crystal & system & theory & remark & result \\
\hline
amorphous In-Zn-O with In:Zn = 5:1 & O atom (bonded to 3 In; to 4 In without the defect; 3.41 Å from the defect) at interstitial H (charge -1; as H on metal; nearest metals In at 1.7 Å, In at 2.5 Å, In at 3.1 Å, In at 3.3 Å and In at 3.4 Å) & DFT (r2SCAN) & such values missed their lab check; a learned potential made the glass; usually not the lowest form at this charge; includes a lasting rearrangement of the glass & ¹⁷O quadrupolar coupling constant C_Q 3.83 MHz; EFG asymmetry parameter η 0.33 \\
amorphous In-Ga-O with In:Ga = 1:2 & O atom (bonded to 3 In and 1 Ga; 3.09 Å from the defect) at an O vacancy with two H 3.5 and 4.1 Å away (charge 0; as two H on metals; the missing O was bonded to 1 In and 2 Ga; the metals nearest to the vacant site are Ga at 2.0 Å, In at 2.0 Å, Ga at 2.3 Å, In at 3.0 Å and In at 3.5 Å) & HSE06 on r2SCAN geometries & such values missed their lab check; a learned potential made the glass & ¹⁷O quadrupolar coupling constant C_Q 3.42 MHz \\